Computed values

When the reaction InCH3(g) → InCH3* (adsorption of a growth species) on Al-adatom-stabilized clean AlN(000-1)-(2×2) surface (1.00 nm² cell) is calculated with r2SCAN+rVV10 (remark: not checked against measurements; the molecule splits as it adsorbs), the E_ads (negative for exothermic adsorption) is -3.86 eV. We ran rev-vdW-DF2 on the band of the bend of OH bonded to two Zr (the lower in wavenumber of 2 such; one mode per cell) at the reacting site before the step O-H* + O-HfCl3* → (O)2HfCl2* + HCl (earlier: HfCl4 binds at O-H and loses Cl as HCl) on hydroxylated monoclinic ZrO2(-111) slab carrying 4.5 bridging OH groups per square nanometer (1.3 nm² cell) (remark: not checked against measurements) and found that its infrared band strength per cell for out-of-plane polarisation is 45 km/mol. When the reaction CH3* + H* → CH2* + H2(g) (elimination from an adsorbed fragment; the group's H leaves with the other site's H) at two bonded surface atoms (Si-CH3 and C-H) on otherwise H-terminated 4H-SiC(11-20) (1.07 nm² cell) is calculated with transition-state theory on RPBE//r2SCAN+rVV10 (remark: not checked against measurements), the log₁₀ k at 1100 °C (barrier crossing, k in s⁻¹) is -0.8, the log₁₀ k at 1350 °C (barrier crossing, k in s⁻¹) is 1.7 and the log₁₀ k at 1600 °C (barrier crossing, k in s⁻¹) is 3.4. When a B atom (in BClHO; bonded to O and Cl, and to O of the surface) of the adsorbed product of the step O-BCl2* + H2O → O-BCl(OH)* + HCl (earlier: BCl3 binds at O-H and loses Cl as HCl) on amorphous InGaZnO4 with 6.9 OH per nm² (coverage 0.86 per nm²) is calculated with r2SCAN on r2SCAN+rVV10 geometries (remark: one small patch, and a learned potential made the glass; the surface is metastable, as it has a lower form; the product may have lower forms), the atoms-in-molecules (AIM) charge on B in the ground state is 2.26 e, the B Bader charge (core-hole state, incl. hole charge) is 1.68 e and the Bader electron gain ΔN of the adsorbate in response to core ionization (overestimates the transferred charge) is 0.57. We ran r2SCAN ΔSCF on r2SCAN+rVV10 geometries on a surface O atom (bonded to H and 2 Hf, and to Hf of the adsorbate; donating an H bond to O; 0.5 Å below the adsorbate-free surface's top heavy atom) beside intact adsorbed HfCl4 on hydroxyl-covered monoclinic HfO2(001) with a bridging OH density of 7.6 × 10¹⁴ cm⁻² (coverage 0.95 per nm²) (remark: its lab check passed, but had no case like this; partly dissociated, with a bond stretched by over 18%) and found that its O 1s core-level binding energy (CLBE, from the surface's pre-adsorption vacuum level, aligned to one measured peak) is 536.69 eV, its O 1s BE shift from the substrate signal is 1.38 eV, its O 1s initial-state shift vs. the substrate line is 0.63 eV and its final-state (screening) contribution to the O 1s binding energy shift from the substrate line is 0.75 eV. When an O atom (bonded to 1 Ga and 2 Zn at 1.84 to 1.97 Å) in amorphous Ga-Zn oxide (Ga:Zn = 2:1) (defect-free, quenched sample 8) is calculated with LAK on r2SCAN geometries (remark: such values missed their lab check; a learned potential made the glass), the ¹⁷O QCC (C_Q) is 3.38 MHz. When the Re_Al defect in GaAl7N8 (space group Cm) (an ordered alloy, on the 4b site with 4 N neighbours at a mean 1.89 Å) is calculated with HSE, the nearest-neighbour Re–N distance, charge state +4 is 1.80 angstrom, the displacement of Re from the lattice site in charge state +4 is 0.03 angstrom, the nearest-neighbour Re–N distance, charge state +3 is 1.85 angstrom, the displacement of Re from the lattice site in charge state +3 is 0.06 angstrom, the nearest-neighbour Re–N distance, charge state +2 is 1.90 angstrom and the displacement of Re from the lattice site in charge state +2 is 0.10 angstrom. We ran r2SCAN+rVV10 on a single adatom of Zr at a step of type A (square microfacet) on Os(0001) (remark: this method missed its lab check on barriers; the program warned about an electronic state) and found that its step-descent barrier by hopping, from the upper step edge is 0.719 eV and its step-edge exchange barrier for downward transport, referenced to the adatom at the upper edge is 1.015 eV. When a C atom (in a molecule with no bond to the surface; bonded to 2 H, N and C; one of 2 alike) of intact adsorbed tetramethylethylenediamine on (101) face of alpha-cristobalite SiO2 carrying 4.9 hydroxyls per square nanometre as single silanols (coverage 0.61 per nm²) is calculated with r2SCAN ΔSCF on r2SCAN+rVV10 geometries (remark: its lab check passed, but had no case like this), the C 1s core-level binding energy (CLBE, from the surface's pre-adsorption vacuum level, aligned to one measured peak) is 292.00 eV. We ran r2SCAN + T-matrix and Boltzmann transport on the As_N defect in wurtzite InN (space group P6_3mc) (neutral, 1e20 defects/cm³, averaged over directions) (remark: this method missed its lab check) and found that its reduction in lattice thermal conductivity at 300 K is 52 % and its excess thermal resistivity at 300 K is 9.1 m K/kW. We ran B3LYP-D4/C-PCM with 12 explicit outer waters on [MoO(C6H4O2)(OH)(H2O)2] in water (octahedral, doublet, ligand bound by 2 phenolic O; ligand, in any protonation state: catecholate) and found that its mean Mo–O bond length to the ligand's phenol group is 1.998 angstrom, its Mo–oxo bond length (avg.) is 1.689 angstrom, its average Mo–OH bond length is 1.966 angstrom, its average Mo–O distance to the coordinated water molecules is 2.302 angstrom, its n_HB donated to outer-shell waters is 5 and its count of accepted hydrogen bonds from outer-sphere water is 4. When migration of the N interstitial in V2AlC (space group P6_3/mmc) is calculated with PBEsol on rescaled r2SCAN geometries (remark: not checked against measurements), the migration barrier for 3D diffusion without ZPE correction is 3.73 eV and the migration energy E_m for three-dimensional diffusion including r2SCAN ZPE is 3.73 eV.